According to rVV10, C6H2Br2N2O in P212121 (at 1 GPa) has an electron effective mass of 3.73 m_e.
At the GGA-PBEsol level, LuIn2 in P6/mmm, #191 shows a formation energy of -0.4 eV/atom.